Task: estimate the r2SCAN result for a dilute Ba solute in Zr2Fe3Si (P63/mmc) (remark: it replaces Zr).
Answer: solution energy referenced to the solute chemical potential at saturation 4.07 eV and volume change ΔV 11.4 Å³ per solute atom

Q: What does r2SCAN give for Se in dilute solid solution in α-diplatinum silicide (remark: it replaces Si)?
A: The solution energy referenced to the solute chemical potential at saturation is 2.22 eV and the volume change ΔV is 8.2 Å³ per solute atom.

Task: estimate the r2SCAN result for a dilute Pd solute in TiTaC2 (P4/mmm) (remark: it replaces C).
Answer: solution energy referenced to the solute chemical potential at saturation 3.13 eV and volume change ΔV 12.5 Å³ per solute atom

Task: estimate the r2SCAN result for dilute silicon-site boron (B_{Si}) in NiPdSi₂ (P2₁/m, no. 11).
Answer: solution energy referenced to the solute chemical potential at saturation 1.41 eV and volume change ΔV -6.6 Å³ per solute atom

Q: What does r2SCAN give for a dilute Pt solute in rock-salt MnN (Fm-3m) (remark: it replaces Mn)?
A: The solution energy referenced to the solute chemical potential at saturation is 4.42 eV, the volume change ΔV is 6.5 Å³ per solute atom and the impurity magnetic moment is 0.2 μ_B.

Q: What does r2SCAN give for Ge in dilute solid solution in Ru₇IrO₁₆ (Immm, no. 71) (remark: it replaces Ru)?
A: The solution energy referenced to the solute chemical potential at saturation is 0.32 eV and the volume change ΔV is -2.7 Å³ per solute atom.

Task: estimate the r2SCAN result for Nb in dilute solid solution in L12 scandium trialuminide (remark: it replaces Sc).
Answer: solution energy referenced to the solute chemical potential at saturation 0.57 eV and volume change ΔV -6.9 Å³ per solute atom

Q: What does r2SCAN give for La in dilute solid solution in FeNi₈ (I4/mmm, no. 139) (remark: it replaces Fe)?
A: The solution energy referenced to the solute chemical potential at saturation is 3.43 eV, the volume change ΔV is 15.6 Å³ per solute atom and the impurity magnetic moment is -0.1 μ_B.

Task: estimate the r²SCAN+rVV10 result for Mn in dilute solid solution in Nb₂PdS₆ (C2/m, no. 12) (remark: it replaces Pd).
Answer: solution energy referenced to the solute chemical potential at saturation 0.56 eV, volume change ΔV -0.5 Å³ per solute atom and impurity magnetic moment 3.4 μ_B

Task: estimate the r2SCAN result for Ni in dilute solid solution in L10 CoPt (P4/mmm, no. 123) (remark: it replaces Co).
Answer: solution energy referenced to the solute chemical potential at saturation -0.06 eV, volume change ΔV 0.9 Å³ per solute atom and impurity magnetic moment 1.0 μ_B

Task: estimate the r2SCAN result for Nb in dilute solid solution in D022 titanium trialuminide (remark: it replaces Ti).
Answer: solution energy referenced to the solute chemical potential at saturation 0.01 eV and volume change ΔV 0.5 Å³ per solute atom

Task: estimate the r2SCAN result for a dilute P solute in α-Ta5Si3 (I4/mcm) (remark: it replaces Si).
Answer: solution energy referenced to the solute chemical potential at saturation 0.33 eV and volume change ΔV -1.9 Å³ per solute atom

Task: estimate the r2SCAN result for Rh in dilute solid solution in Co₂AlSi₂ (P3̄m1, no. 164) (remark: it replaces Co).
Answer: solution energy referenced to the solute chemical potential at saturation 0.84 eV and volume change ΔV 6.3 Å³ per solute atom

Q: What does r2SCAN give for a dilute P solute in La3In4Ge (I4/mcm) (remark: it replaces Ge)?
A: The solution energy referenced to the solute chemical potential at saturation is 0.26 eV and the volume change ΔV is -4.2 Å³ per solute atom.

Q: What does r2SCAN give for Si in dilute solid solution in Al₈C₃N₄ (R3̄m, no. 166) (remark: it replaces Al)?
A: The solution energy referenced to the solute chemical potential at saturation is -1.38 eV and the volume change ΔV is -4.6 Å³ per solute atom.

Q: What does r2SCAN give for a dilute Sn solute in Pd3Te2 (Cmcm) (remark: it replaces Te)?
A: The solution energy referenced to the solute chemical potential at saturation is 0.49 eV and the volume change ΔV is -2.4 Å³ per solute atom.